Computed values

We ran PBE0@PBE on a (110) slab of NaCl-type magnesium telluride (16.7 Å film) and found that its theoretical band-gap energy is 1.83 eV. When bulk MgTe (phase not stated) is measured, the band gap is 3.49 eV. We ran HSE06@PBE on a sheet of Sb2S3 (C2/m) (3 layers) and found that its theoretical band-gap energy is 1.52 eV. Experiment gives bulk Sb2S3 (orthorhombic, Pnma) a band gap of 1.7 eV (300 K). We ran HSEsol on hexagonal boron phosphide (#187) and found that its theoretical maximum gap around the Fermi energy is 1.034 eV and its theoretical energy separation between the highest filled and lowest empty states is 1.034 eV. In the lab, BP (zinc blende, F-43m) shows a band gap of 2.0 eV. We ran rev-vdW-DF2 on a neutral H interstitial in rhombohedral graphite (C) (R-3m) (under -0.75% of biaxial strain in the (0001) plane, 32-atom cell, from the pure elements) and found that its formation energy E$_{f}$ is 1.58 eV.